First-principles data

Q: What does CCSD(T)//ωB97X-D3(BJ) give for the gas-phase ion-pair formation e⁻ + Cu(NEtMe) → Cu⁻ + NEtMe⁺ (rearranged) + e⁻ (remark: not checked against measurements)?
A: The thermochemical reaction threshold ΔE(0 K) is 6.15 eV.

Task: estimate the PBE0-D3(BJ)//ωB97X-D3(BJ) result for the gas-phase dissociative ionization e⁻ + Ir(CO)2(NO) → Ir(CO)(NO)⁺ + CO + 2 e⁻ (remark: not checked against measurements).
Answer: thermochemical reaction threshold ΔE(0 K) 10.42 eV